Relaxed structures from a DFT study of Hf(NMe2)4 adsorbed on bare Ru(10-10)

They can include metastable forms and reference structures, such as a clean host or a free molecule. Learned potentials proposed many of the starting structures, and made any amorphous part.

A slab (C8H24HfN4Ru64), relaxed in r2SCAN+rVV10 with the first 32 atoms held:
101
Lattice="10.788 0 0 -5.394 8.5036 0 0 0 32" pbc="T T F"
Ru 0 1.063 5
Ru 2.697 1.063 5
Ru 5.394 1.063 5
Ru 8.091 1.063 5
Ru -2.697 5.315 5
Ru 0 5.315 5
Ru 2.697 5.315 5
Ru 5.394 5.315 5
Ru -1.349 3.189 5.779
Ru 1.349 3.189 5.779
Ru 4.045 3.189 5.779
Ru 6.743 3.189 5.779
Ru -4.045 7.441 5.779
Ru -1.349 7.441 5.779
Ru 1.349 7.441 5.779
Ru 4.045 7.441 5.779
Ru 1.349 1.063 7.336
Ru 4.045 1.063 7.336
Ru 6.743 1.063 7.336
Ru 9.44 1.063 7.336
Ru -1.349 5.315 7.336
Ru 1.349 5.315 7.336
Ru 4.045 5.315 7.336
Ru 6.743 5.315 7.336
Ru 0 3.189 8.114
Ru 2.697 3.189 8.114
Ru 5.394 3.189 8.114
Ru 8.091 3.189 8.114
Ru -2.697 7.441 8.114
Ru 0 7.441 8.114
Ru 2.697 7.441 8.114
Ru 5.394 7.441 8.114
Ru -0.002 1.052 9.713
Ru 2.694 1.07 9.707
Ru 5.389 1.058 9.707
Ru 8.089 1.06 9.707
Ru -2.699 5.318 9.711
Ru -0.001 5.312 9.706
Ru 2.696 5.318 9.699
Ru 5.395 5.328 9.698
Ru -1.338 3.177 10.472
Ru 1.348 3.186 10.459
Ru 4.043 3.193 10.461
Ru 6.739 3.185 10.466
Ru -4.049 7.448 10.481
Ru -1.358 7.446 10.49
Ru 1.347 7.434 10.467
Ru 4.031 7.434 10.475
Ru 9.442 1.022 12.024
Ru 1.359 1.087 12.025
Ru 4.023 1.092 12.011
Ru 6.747 1.077 12.004
Ru -1.349 5.3 12.006
Ru 1.347 5.29 12.001
Ru 4.08 5.316 11.988
Ru 6.76 5.312 11.988
Ru -0.023 3.174 12.688
Ru 5.432 3.164 12.686
Ru 8.114 3.181 12.67
Ru -0.022 7.443 12.667
Ru -2.695 7.451 12.685
Ru 2.728 3.273 12.796
Ru 2.625 7.422 12.777
Ru 5.425 7.414 12.812
H 0.044 7.757 14.62
H 6.853 5.123 14.736
Hf 3.662 5.883 14.845
H 0.593 6.018 14.823
H -3.025 6.641 14.805
H 5.071 3.057 14.946
N 3.038 3.703 14.872
N 5.643 6.866 14.886
N 2.158 7.461 14.899
H 8.605 0.783 15.113
C 0.781 7.048 15.13
H 6.869 0.927 15.197
H 3.868 1.767 15.18
C 6.859 6.115 15.195
H 0.986 4.047 15.265
H 10.34 0.304 15.386
C 4.085 2.819 15.4
H 1.286 0.079 15.53
C 7.714 0.293 15.495
H 1.523 2.397 15.58
C 1.817 3.451 15.653
C -5.079 8.099 15.691
H 0.482 7.164 16.181
H -3.787 6.031 16.28
H 4.192 2.939 16.485
H 7.756 0.236 16.59
H 1.978 3.708 16.709
H 5.589 7.867 16.758
H 5.437 4.734 16.905
N 3.645 5.862 16.938
H 1.883 6.864 17.494
C 4.745 5.201 17.611
C 2.753 6.39 17.941
H 5.331 5.903 18.228
H 4.393 4.406 18.289
H 2.386 5.596 18.613
H 3.251 7.136 18.584

A slab (C8H24HfN4Ru64), relaxed in r2SCAN+rVV10 with the first 32 atoms held:
101
Lattice="10.788 0 0 -5.394 8.5036 0 0 0 32" pbc="T T F"
Ru 0 1.063 5
Ru 2.697 1.063 5
Ru 5.394 1.063 5
Ru 8.091 1.063 5
Ru -2.697 5.315 5
Ru 0 5.315 5
Ru 2.697 5.315 5
Ru 5.394 5.315 5
Ru -1.349 3.189 5.779
Ru 1.349 3.189 5.779
Ru 4.045 3.189 5.779
Ru 6.743 3.189 5.779
Ru -4.045 7.441 5.779
Ru -1.349 7.441 5.779
Ru 1.349 7.441 5.779
Ru 4.045 7.441 5.779
Ru 1.349 1.063 7.336
Ru 4.045 1.063 7.336
Ru 6.743 1.063 7.336
Ru 9.44 1.063 7.336
Ru -1.349 5.315 7.336
Ru 1.349 5.315 7.336
Ru 4.045 5.315 7.336
Ru 6.743 5.315 7.336
Ru 0 3.189 8.114
Ru 2.697 3.189 8.114
Ru 5.394 3.189 8.114
Ru 8.091 3.189 8.114
Ru -2.697 7.441 8.114
Ru 0 7.441 8.114
Ru 2.697 7.441 8.114
Ru 5.394 7.441 8.114
Ru 0 1.063 9.7
Ru 2.698 1.063 9.7
Ru 5.394 1.063 9.713
Ru 8.09 1.064 9.7
Ru -2.697 5.315 9.713
Ru -0.001 5.31 9.703
Ru 2.697 5.315 9.709
Ru 5.395 5.32 9.703
Ru -1.348 3.182 10.47
Ru 1.345 3.183 10.471
Ru 4.044 3.19 10.478
Ru 6.744 3.19 10.475
Ru -4.046 7.448 10.47
Ru -1.35 7.44 10.475
Ru 1.35 7.44 10.478
Ru 4.049 7.447 10.471
Ru 1.366 1.06 12.017
Ru 4.048 1.067 12.014
Ru 6.74 1.059 12.014
Ru 9.422 1.067 12.017
Ru -1.336 5.311 12.008
Ru 1.329 5.319 11.995
Ru 4.066 5.311 11.995
Ru 6.73 5.319 12.008
Ru 2.717 3.217 12.692
Ru 5.401 3.192 12.684
Ru 8.071 3.2 12.69
Ru -2.676 7.43 12.69
Ru -0.007 7.438 12.684
Ru 2.677 7.412 12.692
Ru 0.01 3.125 12.761
Ru 5.384 7.505 12.761
H 3.109 0.079 14.799
Hf -0.002 1.064 14.834
H 7.674 2.047 14.802
N 0.166 3.386 14.835
H 1.542 4.997 14.848
H 3.849 5.635 14.847
N 5.225 7.245 14.835
H 2.297 3.355 14.854
H 3.094 7.277 14.851
H -1.874 3.865 15.144
H -3.523 6.765 15.147
C 1.445 3.968 15.222
H -0.784 5.254 15.157
H 6.174 5.376 15.158
C 3.946 6.664 15.22
C -0.882 4.198 15.454
C 6.272 6.431 15.455
C 2.999 0.489 15.814
C 7.785 1.638 15.817
H 7.029 0.838 15.897
H 3.756 1.288 15.893
N 1.668 0.994 16.036
N 9.117 1.133 16.037
H 1.556 3.986 16.316
H 3.832 6.646 16.314
H 7.513 2.428 16.537
H -2.122 8.203 16.534
H -0.819 4.128 16.55
H 6.208 6.502 16.551
C 9.212 0.566 17.369
C 1.574 1.56 17.368
H 10.161 0.043 17.514
H 0.624 2.083 17.515
H 2.382 2.285 17.548
H 3.009 8.346 17.55
H 1.656 0.788 18.149
H 9.131 1.338 18.151

The free adsorbate (C8H24HfN4), relaxed in r2SCAN+rVV10:
37
C8H24HfN4
Hf 0.022 0.024 0.009
C 2.991 1.142 0.309
N 1.873 0.698 -0.488
C 2.138 0.793 -1.91
H 3.893 0.542 0.116
H 3.251 2.19 0.099
H 2.756 1.064 1.372
H 2.373 1.823 -2.216
H 1.261 0.478 -2.491
H 2.981 0.156 -2.218
C -2.657 0.633 -1.447
N -1.385 1.125 -0.967
C -1.169 2.508 -1.343
H -2.732 0.693 -2.544
H -2.799 -0.413 -1.165
H -3.498 1.21 -1.033
H -0.193 2.856 -0.993
H -1.934 3.17 -0.911
H -1.201 2.645 -2.435
C 0.629 -2.739 -1.364
N -0.186 -1.949 -0.47
C -1.228 -2.742 0.148
H 1.419 -2.129 -1.809
H 0.035 -3.171 -2.184
H 1.114 -3.578 -0.84
H -1.813 -2.137 0.849
H -1.925 -3.155 -0.597
H -0.815 -3.591 0.713
C 0.481 -0.653 2.859
N -0.283 0.236 2.005
C -1.185 1.073 2.76
H 1.14 -1.295 2.262
H 1.115 -0.099 3.566
H -0.17 -1.316 3.449
H -1.751 1.722 2.089
H -1.905 0.476 3.341
H -0.645 1.71 3.476

A slab (C8H24HfN4Ru64), relaxed in rev-vdW-DF2 with the first 32 atoms held:
101
Lattice="10.8452 0 0 -5.4226 8.5487 0 0 0 32.1696" pbc="T T F"
Ru 0 1.069 5.027
Ru 2.711 1.069 5.027
Ru 5.423 1.069 5.027
Ru 8.134 1.069 5.027
Ru -2.711 5.343 5.027
Ru 0 5.343 5.027
Ru 2.711 5.343 5.027
Ru 5.423 5.343 5.027
Ru -1.356 3.206 5.81
Ru 1.356 3.206 5.81
Ru 4.066 3.206 5.81
Ru 6.779 3.206 5.81
Ru -4.066 7.48 5.81
Ru -1.356 7.48 5.81
Ru 1.356 7.48 5.81
Ru 4.066 7.48 5.81
Ru 1.356 1.069 7.375
Ru 4.066 1.069 7.375
Ru 6.779 1.069 7.375
Ru 9.49 1.069 7.375
Ru -1.356 5.343 7.375
Ru 1.356 5.343 7.375
Ru 4.066 5.343 7.375
Ru 6.779 5.343 7.375
Ru 0 3.206 8.157
Ru 2.711 3.206 8.157
Ru 5.423 3.206 8.157
Ru 8.134 3.206 8.157
Ru -2.711 7.48 8.157
Ru 0 7.48 8.157
Ru 2.711 7.48 8.157
Ru 5.423 7.48 8.157
Ru 2.711 5.346 9.747
Ru 5.424 5.356 9.745
Ru -0.002 1.058 9.761
Ru 2.708 1.075 9.753
Ru 5.419 1.063 9.753
Ru 8.134 1.065 9.754
Ru -2.713 5.345 9.756
Ru 0 5.34 9.752
Ru -1.344 3.194 10.522
Ru 1.356 3.203 10.513
Ru 4.064 3.211 10.512
Ru 6.774 3.202 10.514
Ru -4.072 7.487 10.533
Ru -1.364 7.485 10.539
Ru 1.357 7.474 10.52
Ru 4.053 7.473 10.53
Ru 4.101 5.343 12.05
Ru 6.799 5.34 12.046
Ru 9.492 1.028 12.084
Ru 1.365 1.091 12.084
Ru 4.046 1.1 12.068
Ru 6.783 1.083 12.062
Ru -1.357 5.33 12.064
Ru 1.354 5.319 12.061
Ru 5.464 3.185 12.75
Ru 8.154 3.197 12.736
Ru -2.705 7.495 12.747
Ru -0.026 7.483 12.729
Ru -0.024 3.191 12.754
Ru 2.641 7.457 12.844
Ru 2.741 3.291 12.864
Ru 5.454 7.445 12.88
H 0.046 7.788 14.698
H 6.847 5.115 14.801
Hf 3.674 5.897 14.922
H 0.602 6.037 14.887
H -3.057 6.625 14.884
H 5.063 3.022 15.038
N 3.032 3.704 14.954
N 5.664 6.887 14.961
N 2.17 7.49 14.973
H 8.666 0.766 15.195
C 0.789 7.071 15.205
H 6.916 0.927 15.253
H 3.832 1.745 15.272
H 0.966 4.065 15.321
C 6.869 6.11 15.273
H 10.406 0.296 15.473
C 4.067 2.802 15.494
H 1.306 0.048 15.619
C 7.758 0.283 15.567
H 1.498 2.406 15.669
C 1.797 3.467 15.728
C -5.101 8.12 15.775
H 0.491 7.175 16.267
H 7.004 6.012 16.366
H 4.165 2.921 16.588
H 7.784 0.231 16.671
H 1.95 3.74 16.791
H 5.62 7.884 16.849
H 5.448 4.711 17.011
N 3.662 5.87 17.028
H 1.904 6.911 17.579
C 4.75 5.191 17.712
C 2.771 6.418 18.028
H 5.342 5.891 18.341
H 4.376 4.397 18.394
H 2.386 5.624 18.705
H 3.284 7.161 18.678

A slab (C8H24HfN4Ru64), relaxed in vdW-DF2 with the first 32 atoms held:
101
Lattice="11.1785 0 0 -5.5893 8.8114 0 0 0 33.1584" pbc="T T F"
Ru 0 1.101 5.181
Ru 2.795 1.101 5.181
Ru 5.589 1.101 5.181
Ru 8.384 1.101 5.181
Ru -2.795 5.507 5.181
Ru 0 5.507 5.181
Ru 2.795 5.507 5.181
Ru 5.589 5.507 5.181
Ru -1.398 3.304 5.988
Ru 1.398 3.304 5.988
Ru 4.191 3.304 5.988
Ru 6.987 3.304 5.988
Ru -4.191 7.71 5.988
Ru -1.398 7.71 5.988
Ru 1.398 7.71 5.988
Ru 4.191 7.71 5.988
Ru 1.398 1.101 7.602
Ru 4.191 1.101 7.602
Ru 6.987 1.101 7.602
Ru 9.782 1.101 7.602
Ru -1.398 5.507 7.602
Ru 1.398 5.507 7.602
Ru 4.191 5.507 7.602
Ru 6.987 5.507 7.602
Ru 0 3.304 8.408
Ru 2.795 3.304 8.408
Ru 5.589 3.304 8.408
Ru 8.384 3.304 8.408
Ru -2.795 7.71 8.408
Ru 0 7.71 8.408
Ru 2.795 7.71 8.408
Ru 5.589 7.71 8.408
Ru 2.794 5.512 10.05
Ru 5.588 5.523 10.049
Ru -0.005 1.086 10.065
Ru 2.79 1.11 10.051
Ru 5.586 1.097 10.051
Ru 8.386 1.095 10.054
Ru -2.797 5.512 10.053
Ru 0.002 5.5 10.053
Ru -1.384 3.291 10.842
Ru 1.402 3.303 10.837
Ru 4.187 3.316 10.835
Ru 6.985 3.302 10.828
Ru 1.4 7.705 10.842
Ru -4.2 7.72 10.855
Ru -1.407 7.719 10.853
Ru 4.174 7.698 10.868
Ru 4.165 1.149 12.445
Ru 6.995 1.113 12.436
Ru -1.401 5.492 12.44
Ru 1.384 5.488 12.442
Ru 7.016 5.506 12.42
Ru 1.409 1.128 12.462
Ru 9.783 1.051 12.468
Ru 4.227 5.51 12.455
Ru -0.03 3.28 13.139
Ru 5.646 3.276 13.123
Ru 8.403 3.297 13.119
Ru -2.777 7.74 13.118
Ru -0.045 7.719 13.091
Ru 2.831 3.411 13.286
Ru 5.625 7.646 13.297
Ru 2.712 7.673 13.276
H 0.134 7.966 15.347
H 6.915 5.271 15.396
N 3.111 3.919 15.471
Hf 3.789 6.155 15.491
H -3.252 6.713 15.485
N 5.818 7.112 15.486
N 2.268 7.746 15.521
H 5.111 3.15 15.647
H 0.696 6.291 15.597
H 8.974 0.751 15.679
H 7.235 0.959 15.755
H 3.842 1.929 15.824
H 1.025 4.29 15.787
C 6.99 6.26 15.848
C 0.882 7.327 15.867
H 10.807 0.3 15.979
C 8.061 0.312 16.07
C 4.109 2.965 16.058
H -4.235 8.809 16.128
H 1.533 2.645 16.172
C 1.831 3.699 16.222
C -5.228 8.373 16.288
H 7.071 6.164 16.937
H 0.678 7.455 16.937
H 4.154 3.07 17.148
H 8.101 0.298 17.166
H 1.953 3.981 17.278
H 5.822 8.162 17.358
H 5.511 4.812 17.627
N 3.805 6.102 17.63
H 2.155 7.304 18.222
C 4.859 5.338 18.324
C 2.97 6.736 18.657
H 5.494 5.996 18.94
H 4.428 4.583 19.002
H 2.528 5.984 19.331
H 3.558 7.422 19.29

A slab (Ru64), relaxed in rev-vdW-DF2 with the first 32 atoms held:
64
Lattice="10.8452 0 0 -5.4226 8.5487 0 0 0 32.1696" pbc="T T F"
Ru 0 1.069 5.027
Ru 2.711 1.069 5.027
Ru 5.423 1.069 5.027
Ru 8.134 1.069 5.027
Ru -2.711 5.343 5.027
Ru 0 5.343 5.027
Ru 2.711 5.343 5.027
Ru 5.423 5.343 5.027
Ru -1.356 3.206 5.81
Ru 1.356 3.206 5.81
Ru 4.066 3.206 5.81
Ru 6.779 3.206 5.81
Ru -4.066 7.48 5.81
Ru -1.356 7.48 5.81
Ru 1.356 7.48 5.81
Ru 4.066 7.48 5.81
Ru 1.356 1.069 7.375
Ru 4.066 1.069 7.375
Ru 6.779 1.069 7.375
Ru 9.49 1.069 7.375
Ru -1.356 5.343 7.375
Ru 1.356 5.343 7.375
Ru 4.066 5.343 7.375
Ru 6.779 5.343 7.375
Ru 0 3.206 8.157
Ru 2.711 3.206 8.157
Ru 5.423 3.206 8.157
Ru 8.134 3.206 8.157
Ru -2.711 7.48 8.157
Ru 0 7.48 8.157
Ru 2.711 7.48 8.157
Ru 5.423 7.48 8.157
Ru 0 1.069 9.749
Ru 2.711 1.069 9.749
Ru 5.423 1.069 9.749
Ru 8.134 1.069 9.749
Ru -2.711 5.343 9.749
Ru 0 5.343 9.749
Ru 2.711 5.343 9.749
Ru 5.423 5.343 9.749
Ru -1.355 3.206 10.521
Ru 1.356 3.206 10.521
Ru 4.067 3.206 10.521
Ru 6.779 3.206 10.521
Ru -4.066 7.48 10.522
Ru -1.356 7.48 10.521
Ru 1.355 7.48 10.521
Ru 4.066 7.48 10.521
Ru 1.355 1.069 12.076
Ru 4.066 1.069 12.076
Ru 6.778 1.069 12.076
Ru 9.489 1.069 12.076
Ru -1.356 5.343 12.076
Ru 1.355 5.343 12.076
Ru 4.066 5.343 12.076
Ru 6.778 5.342 12.076
Ru 0 3.206 12.752
Ru 2.711 3.206 12.752
Ru 5.423 3.206 12.752
Ru 8.134 3.206 12.752
Ru -2.711 7.48 12.752
Ru 0 7.48 12.752
Ru 2.711 7.48 12.752
Ru 5.423 7.48 12.752

A slab (Ru64), relaxed in vdW-DF2 with the first 32 atoms held:
64
Lattice="11.1785 0 0 -5.5893 8.8114 0 0 0 33.1584" pbc="T T F"
Ru 0 1.101 5.181
Ru 2.795 1.101 5.181
Ru 5.589 1.101 5.181
Ru 8.384 1.101 5.181
Ru -2.795 5.507 5.181
Ru 0 5.507 5.181
Ru 2.795 5.507 5.181
Ru 5.589 5.507 5.181
Ru -1.398 3.304 5.988
Ru 1.398 3.304 5.988
Ru 4.191 3.304 5.988
Ru 6.987 3.304 5.988
Ru -4.191 7.71 5.988
Ru -1.398 7.71 5.988
Ru 1.398 7.71 5.988
Ru 4.191 7.71 5.988
Ru 1.398 1.101 7.602
Ru 4.191 1.101 7.602
Ru 6.987 1.101 7.602
Ru 9.782 1.101 7.602
Ru -1.398 5.507 7.602
Ru 1.398 5.507 7.602
Ru 4.191 5.507 7.602
Ru 6.987 5.507 7.602
Ru 0 3.304 8.408
Ru 2.795 3.304 8.408
Ru 5.589 3.304 8.408
Ru 8.384 3.304 8.408
Ru -2.795 7.71 8.408
Ru 0 7.71 8.408
Ru 2.795 7.71 8.408
Ru 5.589 7.71 8.408
Ru 0 1.101 10.05
Ru 2.795 1.101 10.05
Ru 5.589 1.101 10.05
Ru 8.384 1.101 10.05
Ru -2.795 5.507 10.05
Ru 0 5.507 10.05
Ru 2.795 5.507 10.05
Ru 5.589 5.507 10.05
Ru -1.397 3.304 10.844
Ru 1.398 3.304 10.844
Ru 4.192 3.304 10.844
Ru 6.987 3.304 10.844
Ru -4.191 7.71 10.845
Ru -1.398 7.71 10.844
Ru 1.397 7.71 10.844
Ru 4.191 7.71 10.844
Ru 1.397 1.101 12.457
Ru 4.191 1.101 12.457
Ru 6.986 1.101 12.457
Ru 9.781 1.101 12.457
Ru -1.398 5.507 12.457
Ru 1.397 5.507 12.457
Ru 4.191 5.507 12.457
Ru 6.986 5.506 12.457
Ru 0 3.304 13.144
Ru 2.795 3.304 13.144
Ru 5.589 3.304 13.144
Ru 8.384 3.304 13.144
Ru -2.795 7.71 13.144
Ru 0 7.71 13.144
Ru 2.795 7.71 13.144
Ru 5.589 7.71 13.144
